Simulation summary

We ran PET-OMAD-S (machine-learned potential) on Pb4SnSTe4 in No. 8 and found that its formation energy is -0.38 eV per atom.
We ran LAK on Zr8Ga2BC in P422 (remark: doubtful: it includes the strain energy of another functional's geometry) and found that its formation energy is -0.34 eV per atom.
We ran PET-OMat-S (machine-learned potential) on SrFeRhAs2 in No. 119 and found that its formation energy is -0.66 eV per atom.
When Au13Cu2 in No. 2 is calculated with r2SCAN+SOC (remark: doubtful: it includes the strain energy of another functional's geometry), the formation energy is -0.01 eV per atom.
When NiPtSe4 in No. 1 is calculated with r2SCAN+rVV10, the formation energy is -0.38 eV per atom.
We ran r2SCAN+SOC on Ti2Pt3Zn2 in No. 166 and found that its formation energy is -0.75 eV per atom.
When MoCo3Si4 in No. 146 is calculated with DFT (r2SCAN), the formation energy is -0.31 eV per atom.
We ran vdW-DF2 on PbHg3Se4 in No. 31 (remark: doubtful: it includes the strain energy of another functional's geometry) and found that its formation energy is -0.19 eV per atom.
We ran r2SCAN+rVV10 on LuScNi2Ga4 in No. 38 and found that its formation energy is -0.71 eV per atom.
When BaCaZn in No. 123 is calculated with DFT (PBEsol), the formation energy is -0.11 eV per atom.
When Pt4Bi3SbSe4 in No. 8 is calculated with DFT (r2SCAN), the formation energy is -0.39 eV per atom.
When NbW3Co4Ge4 in No. 6 is calculated with SevenNet-0 (machine-learned potential), the formation energy is -0.20 eV per atom.
We ran hybrid DFT (HSE06) on Ti3Ir2NiGa2Si in No. 38 and found that its formation energy is -0.90 eV per atom.
When Pd2CuIn4 in No. 166 is calculated with DFT (PBEsol), the formation energy is -0.25 eV per atom.
We ran r2SCAN+SOC on Sc6PtCu5 in Cmmm (remark: doubtful: it includes the strain energy of another functional's geometry) and found that its formation energy is -0.48 eV per atom.
We ran DFT (r2SCAN) on LaYAgCu in P4mm and found that its formation energy is -0.24 eV per atom.
We ran DFT (PBEsol) on OsInO4 in No. 14 (remark: doubtful) and found that its formation energy is -1.25 eV per atom.
When La2OSe2 in No. 63 is calculated with vdW-DF-cx (remark: doubtful: it includes the strain energy of another functional's geometry), the formation energy is -2.53 eV per atom.
When ZnWN2 in P63/mmc is calculated with hybrid DFT (HSE06), the formation energy is -0.31 eV per atom.
We ran DFT (LDA) on RbSc5Te8 in No. 12 (remark: doubtful: it includes the strain energy of another functional's geometry) and found that its formation energy is -1.28 eV per atom.
We ran SevenNet-l3i5 (machine-learned potential) on Cd2BiSbO6 in No. 146 and found that its formation energy is -1.24 eV per atom.
We ran MACE-MPA-0 (machine-learned potential) on BaPt4Si4 in No. 87 and found that its formation energy is -0.85 eV per atom.
When ordered Cd0.8Hg0.2S0.8Se0.2 in No. 8 is calculated with SOGGA (remark: doubtful: it includes the strain energy of another functional's geometry), the formation energy is -0.48 eV per atom.
When a two-dimensional structure of As2OS2 in No. 1 (layer count 1) is calculated with SevenNet-0+D3(BJ) (machine-learned potential), the formation energy is -0.41 eV per atom.
We ran PET-MAD-S 1.6 (machine-learned potential) on CaPtSiGe2 in No. 107 and found that its formation energy is -0.61 eV per atom.
When Rh3Ga in No. 221 is calculated with r2SCAN+SOC, the formation energy is -0.27 eV per atom.
We ran DFT (PBEsol) on ordered HfTa3Si1.5Ge0.5 in No. 5 and found that its formation energy is -0.59 eV per atom.
We ran mBEEF on PtAgO2 in No. 12 (remark: doubtful: it includes the strain energy of another functional's geometry) and found that its formation energy is -0.44 eV per atom.
We ran r2SCAN-L on MgPtNiAl in No. 216 (remark: doubtful: it includes the strain energy of another functional's geometry) and found that its formation energy is -0.69 eV per atom.
When CrP4 in C2/c is calculated with AM05 (remark: doubtful: it includes the strain energy of another functional's geometry), the formation energy is -0.37 eV per atom.
When ScTa5Nb3 in No. 44 is calculated with PET-OMAD-S (machine-learned potential), the formation energy is 0.07 eV per atom.
We ran hybrid DFT (HSE06) on Y6MoO12 in R-3 and found that its formation energy is -3.40 eV per atom.